We ran DD-RSH-CAM on Pt at the Mg position in MgZnO2 [Pmc2_1] (chemically ordered alloy) and found that its distance from the Pt atom to its nearest neighbour, O (charge 0) is 2.15 Å, its displacement of the Pt atom from the lattice site (charge 0) is 0.20 Å, its distance from the Pt atom to its nearest neighbour, O (charge -1) is 2.02 Å, its displacement of the Pt atom from the lattice site (charge -1) is 0.72 Å, its distance from the Pt atom to its nearest neighbour, O (charge -2) is 2.01 Å and its displacement of the Pt atom from the lattice site (charge -2) is 0.98 Å. We ran DD-RSH-CAM on Pt at the Sc position in C-type scandium oxide (Wyckoff position 24d, coordinated by 6 O at an average distance of 2.12 Å) and found that its distance from the Pt atom to its nearest neighbour, O (charge 0) is 2.00 Å, its displacement of the Pt atom from the lattice site (charge 0) is 0.11 Å, its distance from the Pt atom to its nearest neighbour, O (charge -1) is 1.99 Å, its displacement of the Pt atom from the lattice site (charge -1) is 0.25 Å, its distance from the Pt atom to its nearest neighbour, O (charge -3) is 1.99 Å and its displacement of the Pt atom from the lattice site (charge -3) is 1.19 Å.